DFT results

With PET-MAD-S 1.6 (machine-learned potential), we obtain for MgCd3SeSTe2 in Pm a ΔE_f of -0.82 eV atom⁻¹.
With GGA-PBEsol, we obtain for YSc2N3 in No. 71 a density of 4.987 g cm⁻³, a nearest-neighbor distance averaged over all atoms of 2.257 Å, an a-axis length of 3.250 Å, a unit-cell edge length b of 4.629 Å, a c-axis lattice parameter of 9.775 Å and a mean distance between the yttrium site and the 6 closest atoms of 2.348 Å.